CH2CHNH2 on Al/Ni-terminated NiAl(110); RPBE//rev-vdW-DF2 (remark: the same calculation in rev-vdW-DF2 missed its lab check); ΔE_ads (negative for stable adsorption) 0.04 eV; formation energy (gas-phase references: CH4, NH3, H2) 3.07 eV
the aqueous cleavage of the Si-Si bond of Si(OH)3-SiH3 (a cluster model of silicon) by F⁻ with NH4⁺, 3 further explicit waters, etchant at 1 mol/L, its parts already together, associative path; LC-ωPBE-D3(BJ)/SMD//B3LYP-D4 (remark: this method missed its lab check); free energy of the pre-reaction complex with respect to the isolated reactants at 25 °C 17.6 kJ mol⁻¹; free energy of the Si–F bond-forming transition state TS1 relative to the isolated reactants at 25 °C 45.5 kJ mol⁻¹; G(first intermediate, adduct) − G(separated reactants) at 25 °C 34.5 kJ mol⁻¹; Gibbs energy change from the separated reactants to transition state 2 (Si–Si bond scission) at 25 °C 74.8 kJ mol⁻¹; free energy of intermediate 2, with the bond cleaved and a new group on the centre, relative to the isolated reactants at 25 °C 49.6 kJ mol⁻¹; ΔG‡ for H transfer via TS3 measured from the separated reactants at 25 °C 46.9 kJ mol⁻¹
Cl/Cu(110) with 2.8 Cl atoms nm⁻² adsorbed on the originally clean surface, removal of one surface atom as CuCl2(g), 0.72 nm² surface cell; RPBE//r2SCAN+rVV10 (remark: not checked against measurements; an upper bound); ΔE_removal at the most favorable site found, with any ligands drawn from the surface 3.17 eV
a-InZnO (In:Zn = 1:1), O atom (bonded to 3 In and 1 Zn at 2.05 to 2.20 Å), pristine, quenched model 2; DFT-r2SCAN (remark: such values missed their lab check; a learned potential made the glass); oxygen-17 quadrupolar coupling C_Q 1.27 MHz; asymmetry parameter η of the electric field gradient tensor 0.24
the reaction MoI4(g) + 2 H2(g) → Mo(s) + 4 HI(g); r2SCAN+rVV10//rev-vdW-DF2 (remark: this method missed its lab check, putting depositions too far uphill); reaction energy (electronic) 1.35 eV; reaction free energy at 200 °C with each gas at 1 bar 0.62 eV; reaction free energy at 300 °C with each gas at 1 bar 0.48 eV; reaction free energy at 400 °C with each gas at 1 bar 0.36 eV
wurtzite CuBr, 180° domain wall, (21-30) wall plane, IDB*-type boundary kinked every 2½ cells, advancing by displacement of its kinks, biaxially strained by +3% in the plane normal to the polar axis; HSE06 on r2SCAN+rVV10 geometries (remark: not checked against measurements); domain wall energy 73.3 mJ/m²; domain-wall motion barrier per unit wall area 14.8 mJ/m²
the reaction AlH(N(CH3)2)2* → Al(N(CH3)2)2* + H* on Al-terminated RuAl(100); harmonic transition-state theory on optB88-vdW//rev-vdW-DF2 (remark: the same calculation in rev-vdW-DF2 missed its lab check on barriers); log10 of the rate constant of the forward reaction in s⁻¹ at 200 °C 1.4; log10 of the rate constant of the forward reaction in s⁻¹ at 300 °C 3.5; log10 of the rate constant of the forward reaction in s⁻¹ at 400 °C 5.1; log10 of the reverse rate coefficient in s⁻¹ per surface site at 300 °C, for unit coverages of the reacting species 10.9; log10 of the fraction of gas-phase collisions with the surface that lead to reaction at 300 °C 0.0
gas-phase dissociative electron attachment e⁻ + Mg(NMe2)(OH) → Mg(NMe2) + OH⁻; B2GP-PLYP-D3(BJ)//ωB97X-D3(BJ) (remark: not checked against measurements); thermochemical threshold at 0 K 2.89 eV